Calculated properties

compound, system, functional, remark, calculated doping-induced band gap change between the host-like band edges [eV]
GaAs (F-43m) with Si on 6.25% of the Ga sites (1.4×10²¹ cm⁻³), "periodic array of neutral dopants, at the undoped r2SCAN lattice, no spin-orbit coupling", DFT (r2SCAN), the same calculation in HSE06 missed its lab check, -0.052
fluorine-doped P6₃mc ZnO with 2.08% substitution on the oxygen sublattice (8.8×10²⁰ dopant atoms/cm³), "neutral dopants arranged periodically, fixed undoped r2SCAN cell, without spin-orbit interaction", LAK on r2SCAN geometries, the same calculation in HSE06 missed its lab check, -0.039